{"compound": "W native oxide, modeled as a-WO3 with 4.1 OH/nm²", "system": "reaction Ru(cymene)(chd) → Ru(cymene)* + chd (Ru(cymene)(chd) = (1,3-cyclohexadiene)(p-cymene)ruthenium), A = 1.46 nm² per cell", "method": "rev-vdW-DF2//r²SCAN+rVV10", "remark": "r2SCAN+rVV10 missed its lab check on barriers; a lower path may exist; from a constrained structure, not a true saddle; one patch of a glass that a learned potential made", "transition-state energy referenced to the reactants at infinite separation [eV]": 0.90}